DFT results

Formula  Symmetry  Case  Functional  Remark  Calculated VBM–CBM gap [eV]
tetragonal cupric oxide (CuO)  P4₂/mmc  -  WC  -  0.00
tetragonal AuPd₂Sc₃  P4/mmm  -  HSE03  -  0.00
tetragonal CdPb₂SeTe₂  I4̄m2  -  HSEsol  -  1.40
tetragonal AgCo₂Ni₃  P4/mmm  biaxially strained by +1.5% in the (001) plane  HSE  doubtful: the cell isn't fully relaxed  0.00